Relaxed structures from a DFT study of interstitial H near the interface of Si3N4 on GaN(1-100)

They can include metastable forms and reference structures, such as a clean host or a free molecule. Learned potentials proposed many of the starting structures, and made any amorphous part.

A periodic cell (Ga160H37N300Si100, charge +1), relaxed in HSE06:
597
Lattice="12.7344 10.3688 0 -12.7344 10.3688 0 -0.7444 -0.0573 24.4299" pbc="T T T"
H 7.735 9.907 0.001
Ga -1.79 2.439 0.53
N 4.56 4.474 0.529
Ga -8.05 12.787 0.455
Ga -1.8 12.806 0.528
Ga -4.95 12.962 0.454
Ga 7.799 12.972 0.456
N 4.557 14.846 0.536
N -11.306 9.607 0.62
N 1.427 9.604 0.607
Ga 4.658 12.841 0.554
Ga 1.468 2.524 0.663
N -5.042 4.607 0.701
N 1.295 4.575 0.7
N -1.891 9.687 0.691
N 10.848 9.69 0.692
Ga 1.453 12.892 0.661
N -1.903 14.825 0.748
N 1.301 14.935 0.689
N -5.042 14.981 0.7
N -1.906 4.456 0.754
N 4.74 9.716 0.816
Ga -1.899 7.722 0.93
Ga 1.276 7.68 0.909
Ga -8.182 7.756 0.938
Ga 4.553 7.752 0.932
N -8 9.693 0.857
Ga -1.893 18.092 0.93
Ga 1.28 18.056 0.91
Ga -5.018 7.717 0.964
Ga 7.721 7.707 0.971
N 7.777 9.648 0.983
N -4.966 9.654 0.979
Ga -0.199 10.329 1.521
Ga 12.546 10.334 1.524
N -3.397 12.319 1.543
N 6.249 12.346 1.549
N 9.336 12.317 1.54
N -0.192 1.919 1.556
Ga 2.954 5.135 1.581
Ga -9.703 10.341 1.641
Ga 3.021 10.335 1.632
N -9.639 12.301 1.601
N -0.194 12.284 1.553
N 3.081 12.298 1.611
N -6.481 12.362 1.58
Ga 2.944 15.514 1.588
Ga -3.451 5.14 1.744
Ga -0.29 5.143 1.697
Ga 6.106 5.13 1.689
N 2.917 7.092 1.749
Ga -3.381 10.38 1.737
Ga 9.363 10.378 1.742
Ga -3.451 15.504 1.74
Ga -0.289 15.511 1.69
Ga 6.113 15.512 1.695
N -6.629 7.069 1.84
N -0.318 7.101 1.847
N 6.102 7.072 1.837
Ga -6.513 10.425 1.796
Ga 6.227 10.407 1.792
N -0.316 17.468 1.848
N 2.914 17.457 1.758
N -3.452 7.076 1.878
N -3.446 17.443 1.878
Ga -0.212 2.541 3.438
Ga 3.023 2.561 3.449
N 2.971 4.516 3.441
N -0.207 9.718 3.419
Ga -3.396 12.924 3.447
Ga -0.216 12.909 3.437
Ga 9.342 12.926 3.447
N 2.969 14.883 3.443
N -0.207 20.087 3.422
N -3.429 4.495 3.548
N -0.243 4.493 3.514
N -9.756 9.701 3.474
N 2.979 9.7 3.463
Ga -6.553 12.942 3.458
Ga 3.012 12.931 3.465
Ga 6.181 12.937 3.459
N -6.606 14.882 3.51
N -3.427 14.865 3.547
N -0.24 14.86 3.508
N 6.128 14.874 3.507
Ga 2.937 7.733 3.571
Ga 6.13 7.747 3.626
Ga -6.604 7.755 3.625
Ga -3.423 7.752 3.649
Ga -0.257 7.758 3.62
N -6.567 9.716 3.587
N -3.379 9.715 3.552
N 6.163 9.714 3.579
N 9.358 9.714 3.554
Ga -0.254 18.127 3.621
Ga 2.938 18.107 3.576
Ga 9.316 7.749 3.65
N -1.798 1.926 4.391
N 1.4 1.933 4.369
Ga 1.371 5.139 4.407
Ga 4.536 5.154 4.434
Ga -11.357 10.348 4.384
Ga -1.772 10.346 4.425
Ga 1.375 10.344 4.381
Ga 4.55 10.347 4.442
Ga 10.965 10.345 4.427
Ga -8.181 10.351 4.444
N -8.143 12.303 4.41
N -4.973 12.303 4.411
N -1.798 12.294 4.391
N 1.395 12.298 4.371
N 4.591 12.299 4.405
N 7.758 12.299 4.402
Ga 1.368 15.51 4.41
Ga 4.535 15.524 4.434
Ga -1.823 5.141 4.465
Ga -5.016 5.153 4.466
N -8.209 7.107 4.495
N -5.022 7.103 4.528
N -1.832 7.097 4.532
N 1.354 7.099 4.48
N 4.523 7.109 4.494
N 7.714 7.105 4.527
Ga 7.764 10.35 4.471
Ga -4.971 10.355 4.473
Ga -5.016 15.521 4.465
Ga -1.822 15.509 4.462
N -1.829 17.465 4.533
N 1.354 17.467 4.483
Ga 1.387 2.558 6.237
N -11.359 9.701 6.228
N 1.377 9.7 6.225
Ga 1.384 12.927 6.241
Ga -1.799 2.552 6.26
N -5.012 4.512 6.291
N -1.822 4.502 6.296
N 1.381 4.511 6.255
N 4.553 4.522 6.272
Ga -5.012 7.748 6.345
Ga -1.827 7.738 6.346
Ga 1.364 7.74 6.305
Ga 7.722 7.747 6.345
Ga -8.193 7.752 6.322
Ga 4.54 7.751 6.322
N -8.189 9.709 6.27
N -4.981 9.703 6.285
N -1.781 9.697 6.262
N 4.544 9.708 6.266
N 7.751 9.703 6.282
N 10.953 9.697 6.263
Ga -8.161 12.939 6.264
Ga -4.984 12.935 6.272
Ga -1.799 12.921 6.26
Ga 4.573 12.938 6.264
Ga 7.749 12.933 6.269
N -5.01 14.883 6.292
N -1.821 14.871 6.295
N 1.381 14.879 6.255
N 4.552 14.889 6.27
Ga -1.826 18.106 6.346
Ga 1.364 18.11 6.307
N -0.197 1.917 7.186
Ga -3.421 5.139 7.227
Ga -0.214 5.133 7.197
Ga 2.965 5.153 7.206
Ga 6.138 5.158 7.224
N -6.608 7.113 7.245
N -3.427 7.093 7.246
N -0.224 7.09 7.219
N 2.95 7.108 7.222
N 6.126 7.114 7.244
Ga -12.927 10.331 7.19
Ga -9.784 10.347 7.179
Ga -3.38 10.336 7.174
Ga -0.194 10.33 7.189
Ga 2.95 10.345 7.178
Ga 9.354 10.335 7.174
Ga -6.585 10.354 7.167
Ga 6.148 10.353 7.166
N -9.76 12.303 7.185
N -6.577 12.309 7.209
N -3.388 12.291 7.194
N -0.198 12.285 7.188
N 2.974 12.302 7.183
N 6.157 12.308 7.206
N 9.345 12.29 7.19
Ga -3.42 15.508 7.227
Ga -0.215 15.502 7.198
Ga 2.965 15.522 7.206
Ga 6.138 15.527 7.224
N -3.426 17.462 7.246
N -0.223 17.458 7.221
N 2.951 17.476 7.223
Ga -3.388 2.55 9.049
Ga -0.19 2.533 9.049
N -0.209 4.485 9.032
Ga -0.241 7.722 9.045
Ga -9.782 7.753 9.048
Ga 2.952 7.753 9.048
N -9.774 9.71 9.01
N -6.583 9.723 8.976
N -3.389 9.678 8.983
N -0.181 9.679 9.024
N 2.96 9.71 9.008
N 6.151 9.723 8.975
N 9.345 9.679 8.982
Ga 2.982 12.95 9.035
Ga -9.752 12.95 9.034
N -0.209 14.853 9.033
Ga -0.241 18.091 9.046
N -0.181 20.049 9.024
N -3.44 4.498 9.064
N 2.984 4.531 9.052
Ga -3.448 7.723 9.079
Ga -6.602 7.767 9.077
Ga 6.132 7.767 9.077
Ga -3.388 12.919 9.051
Ga -0.191 12.901 9.051
Ga -6.571 12.959 9.067
Ga 6.163 12.959 9.066
N -6.589 14.903 9.062
N -3.44 14.867 9.065
N 2.983 14.899 9.051
N 6.145 14.902 9.06
Ga -3.448 18.092 9.079
Ga -1.823 5.092 9.949
N -1.842 7.046 9.941
N 1.352 7.092 9.948
Ga -4.977 10.349 9.872
Ga -1.799 10.287 9.909
Ga 7.756 10.349 9.871
Ga 10.936 10.287 9.909
Ga -8.168 10.399 9.871
Ga 4.566 10.399 9.871
N -1.842 17.415 9.941
N 1.352 17.46 9.948
N -1.786 1.874 9.967
N 1.419 1.907 9.992
Ga 1.378 5.13 9.963
Ga -5.025 5.153 10.043
Ga 4.576 5.173 10.015
N -8.201 7.126 9.983
N -5.04 7.104 10.037
N 4.534 7.127 9.984
N 7.694 7.105 10.038
Ga -11.336 10.321 9.993
Ga 1.398 10.32 9.992
N -1.786 12.242 9.97
N -4.972 12.312 9.996
N 1.419 12.275 9.992
N 7.761 12.312 9.994
N -8.18 12.359 10.008
N 4.554 12.358 10.007
Ga -5.025 15.522 10.044
Ga -1.823 15.461 9.951
Ga 1.378 15.499 9.963
Ga 4.576 15.542 10.015
N -4.975 9.683 11.638
N 7.759 9.683 11.637
N -8.12 9.778 11.642
N 4.615 9.778 11.643
N -1.787 9.585 11.689
N 10.949 9.585 11.689
Ga -1.759 2.458 11.825
Ga 1.46 2.523 11.837
N -1.832 4.4 11.753
N 1.406 4.468 11.786
Ga -1.9 7.642 11.764
Ga 1.297 7.733 11.754
Ga -8.249 7.822 11.784
Ga 4.486 7.822 11.785
Ga -1.761 12.825 11.828
Ga 1.459 12.891 11.837
N -1.833 14.767 11.754
N 1.406 14.835 11.786
Ga -1.9 18.011 11.764
Ga 1.297 18.102 11.754
N -5.076 4.546 11.905
N 4.61 4.617 11.882
Ga -5.082 7.761 11.895
Ga 7.653 7.761 11.896
N -11.301 9.691 11.855
N 1.434 9.691 11.855
Ga -8.168 13.038 11.873
Ga -4.936 12.962 11.859
Ga 4.566 13.038 11.873
Ga 7.798 12.963 11.857
N -5.076 14.915 11.907
N 4.609 14.984 11.882
Ga -6.508 10.413 12.542
Ga 6.227 10.413 12.543
N -0.299 6.962 12.638
Ga -3.375 10.144 12.62
Ga 9.361 10.145 12.616
N -6.561 12.334 12.646
N 6.174 12.334 12.645
N -0.3 17.328 12.636
Ga -0.235 4.962 12.708
N 2.855 7.1 12.707
Ga -12.962 10.247 12.748
Ga -0.229 10.244 12.746
Ga -0.235 15.328 12.709
N 2.855 17.468 12.704
N -0.095 1.854 12.753
Ga -3.402 4.959 12.785
Ga 2.945 5.165 12.762
N -3.465 6.942 12.765
Ga -9.596 10.333 12.766
Ga 3.138 10.332 12.766
N -3.352 12.104 12.79
N 9.383 12.105 12.785
N -0.096 12.219 12.754
Ga -3.402 15.326 12.788
Ga 2.944 15.534 12.761
N -3.464 17.309 12.765
N -6.733 7.369 12.934
N 6.001 7.37 12.936
Ga -6.615 5.3 13.04
Ga 6.121 5.299 13.04
N -9.7 12.298 12.982
N 3.033 12.296 12.984
H 6.168 12.511 13.65
H -6.568 12.509 13.651
N -8.889 9.163 14.136
N 3.846 9.164 14.14
H -0.766 9.869 14.138
H -0.765 20.245 14.14
Si -10.061 7.979 14.227
Si 2.673 7.981 14.23
N -3.769 9.199 14.206
N 8.967 9.197 14.2
Si -0.298 7.423 14.304
Si -7.277 8.552 14.349
Si -0.297 17.787 14.302
N -3.434 3.882 14.368
N -0.306 4.05 14.353
N 3.172 4.35 14.415
Si -3.458 7.542 14.441
Si 5.459 8.553 14.351
N -6.361 9.968 14.368
N 6.375 9.968 14.37
N -3.431 14.251 14.372
N -0.309 14.413 14.353
N 3.169 14.716 14.414
Si -3.455 17.909 14.441
Si -3.15 2.193 14.503
Si -0.104 2.389 14.457
Si -3.152 12.561 14.508
Si -0.107 12.753 14.458
N 1.06 8.451 14.62
N 1.06 18.815 14.614
Si -9.824 13.036 14.651
Si 2.908 13.035 14.65
N -1.855 7.508 14.963
N -6.717 15.37 14.992
N 6.016 15.368 14.992
N -1.853 17.874 14.962
N -1.566 1.781 15.119
N -1.567 12.144 15.122
Si -4.856 10.041 15.183
Si 7.883 10.039 15.18
N 1.4 2.152 15.397
N 0.282 6.297 15.438
N 1.399 12.517 15.401
N 0.286 16.659 15.432
H -1.56 0.858 15.533
Si 4.476 4.427 15.527
N -4.315 6.32 15.488
H -1.563 11.219 15.53
Si 4.473 14.799 15.526
N -4.312 16.689 15.49
N -4.15 11.599 15.626
N 8.589 11.597 15.621
N 2.876 7.154 15.696
N 2.877 17.521 15.692
N -7.157 7.579 15.752
N 5.579 7.581 15.756
N -8.468 13.031 15.813
N 4.261 13.031 15.816
Si -3.558 4.683 15.85
Si -0.365 4.828 15.852
H -1.8 7.268 15.944
Si -3.556 15.052 15.855
Si -0.365 15.194 15.851
H -1.797 17.639 15.945
Si -5.976 6.308 16.029
Si 6.76 6.306 16.029
Si 1.275 7.455 16.1
Si 1.275 17.82 16.095
H 7.326 13.886 16.446
N -1.963 4.852 16.514
N -5.042 9.047 16.545
N 7.705 9.04 16.54
H -5.41 13.892 16.456
N -1.96 15.222 16.518
Si -8.537 7.125 16.69
Si 4.199 7.122 16.69
H -6.015 8.79 16.674
H 6.734 8.774 16.666
N -4.485 3.558 16.876
N -10.514 10.486 16.906
N 2.212 10.488 16.924
N -4.485 13.93 16.881
N 4.269 5.381 16.988
N 4.264 15.749 16.986
Si 1.612 1.762 17.139
H 1.57 4.872 17.123
Si 1.605 12.138 17.143
H 1.573 15.24 17.119
N 0.632 4.504 17.24
N 0.639 14.862 17.234
Si -4.09 12.253 17.291
Si 8.653 12.252 17.282
Si -8.321 12.618 17.476
Si 4.409 12.619 17.475
N 0.793 8.033 17.581
H -2.835 9.784 17.595
H 9.91 9.78 17.6
N 0.791 18.397 17.571
N -6.127 6.266 17.895
N 6.61 6.263 17.897
Si 8.531 9.466 17.946
Si -11.701 9.726 17.863
Si 1.02 9.731 17.87
N -0.695 20.318 17.948
Si -4.213 9.473 17.95
N -0.703 9.951 17.953
N -7.96 10.981 18.037
N 4.765 10.978 18.032
Si -1.877 5.336 18.123
N -8.887 8.112 18.077
N 3.832 8.109 18.08
Si 3.417 9.847 18.105
Si -9.309 9.852 18.103
N -9.897 12.898 18.144
Si -1.872 15.71 18.127
Si 5.375 5.094 18.25
N 2.837 12.892 18.154
N -7.123 13.666 18.246
N 5.605 13.667 18.245
Si 5.369 15.472 18.248
N 0.232 2 18.273
N -2.642 2.112 18.279
N -1.836 7.031 18.306
N -5.004 11.042 18.302
N 7.733 11.038 18.287
N 0.235 12.368 18.292
N -2.642 12.488 18.28
N -1.83 17.403 18.312
Si -0.666 8.212 18.466
Si -0.656 18.585 18.47
Si -1.238 1.05 18.708
Si 0.362 3.698 18.725
Si -1.251 11.423 18.71
Si 0.369 14.078 18.731
H 2.342 6.173 18.827
H 2.337 16.576 18.837
N -3.406 5.129 18.974
N -4.278 8.079 18.962
N 8.456 8.079 18.968
Si 6.206 10.646 18.99
Si -6.532 10.655 19.027
N -3.4 15.502 18.977
N -1.167 4.215 19.242
N -10.647 9.848 19.243
N -1.161 14.588 19.248
Si -5.882 7.517 19.272
Si 6.853 7.513 19.267
N 2.073 9.853 19.267
Si -2.779 3.515 19.406
Si -3.206 6.838 19.387
Si 3.415 6.987 19.392
N -6.696 9.015 19.407
N 6.038 9.013 19.38
Si -2.779 13.889 19.411
Si -3.2 17.21 19.39
Si 3.417 17.38 19.401
N 4.768 5.863 19.706
N 4.759 16.229 19.704
Si 2.748 2.889 19.861
N 1.56 4.174 19.92
H -5.227 4.352 19.891
Si -6.953 13.148 19.913
Si 5.787 13.156 19.904
Si 2.761 13.288 19.859
N 1.586 14.584 19.903
H -5.237 14.725 19.896
N -0.17 8.357 20.081
H -7.395 8.941 20.14
H 5.305 8.932 20.076
N -0.151 18.739 20.079
N -1.702 10.83 20.361
N 11.046 10.832 20.364
Si -11.256 8.926 20.52
Si 1.457 8.879 20.519
N 6.022 11.548 20.483
N -6.728 11.554 20.512
N 4.311 13.648 20.531
N -8.436 13.652 20.512
H 1.991 11.252 20.601
N -5.789 14.22 20.591
N 6.953 14.217 20.587
N -9.924 7.825 20.811
N 2.801 7.803 20.795
N -3.293 2.826 20.93
N -3.296 13.2 20.932
H -0.668 13.689 20.946
H -0.667 3.346 20.95
N -2.772 6.882 21.009
N -5.862 7.23 21.002
N 6.862 7.249 21.005
N -10.633 12.182 20.999
N 2.122 12.176 20.994
N -2.768 17.256 21.011
Si 4.772 4.813 21.112
Si 4.787 15.194 21.114
H -2.066 6.172 21.217
Si -0.88 9.509 21.161
H -2.062 16.547 21.22
Si -0.864 19.879 21.166
H -5.699 6.277 21.286
H 6.9 6.287 21.3
H -9.985 11.498 21.36
Si 1.743 4.97 21.468
Si 1.755 15.368 21.457
Si -2.12 1.708 21.557
N -0.645 2.539 21.563
Si -2.137 12.072 21.56
N -0.655 12.892 21.573
N -12.044 9.774 21.812
N 0.686 9.794 21.787
N 3.344 5.26 21.881
Si -4.721 13.607 21.878
Si 8.022 13.607 21.873
N 3.355 15.608 21.881
Si 0.943 12.675 22.145
Si 0.95 2.313 22.154
Si 5.945 11.357 22.228
Si -6.853 11.384 22.3
N 1.146 6.376 22.359
Si -2.96 7.822 22.387
Si -5.802 8.269 22.441
Si 6.949 8.263 22.45
N 1.161 16.75 22.369
Si -2.956 18.197 22.387
H -1.171 3.9 22.471
Si 2.626 7.388 22.48
N -1.762 9.055 22.53
H 3.61 11.959 22.481
H -1.171 14.268 22.468
Si 2.624 17.813 22.503
N -1.766 19.431 22.526
N -4.224 9.028 22.649
N 1.237 14.27 22.636
N 1.221 3.909 22.668
N 8.508 9.038 22.651
N -6.994 9.592 22.672
N 5.742 9.623 22.693
N -7.157 15.228 22.682
N 5.578 15.216 22.692
N -4.291 4.595 22.864
N -1.283 4.84 22.869
N -5.625 12.48 22.909
N 7.1 12.466 22.9
N -4.287 14.973 22.858
N -1.275 15.21 22.865
N -10.047 9.177 23.106
N 2.668 9.152 23.079
N 4.32 11.65 23.169
N -2.611 11.683 23.197
N 10.124 11.692 23.195
N -8.307 11.624 23.306
Si 0.327 5.183 23.434
Si 4.08 5.298 23.44
Si -2.909 10.014 23.388
Si 9.836 10.023 23.39
Si -11.52 10.074 23.387
Si 1.204 10.066 23.373
Si 0.34 15.545 23.423
Si 4.076 15.671 23.436
Si -5.741 5.336 23.526
Si -8.552 9.922 23.533
Si 4.154 9.866 23.496
Si -5.739 15.702 23.525
N 1.016 1.382 23.564
Si -2.782 5.153 23.584
N -5.842 7.031 23.647
N 6.889 7.033 23.65
N 1.037 11.75 23.562
Si -2.779 15.525 23.578
N -2.849 6.815 23.733
N -8.991 6.928 23.69
N 3.76 6.936 23.679
N -2.847 17.188 23.731
H 0.007 6.81 24.082
H 0.018 17.175 24.087
H -5.771 9.853 24.424
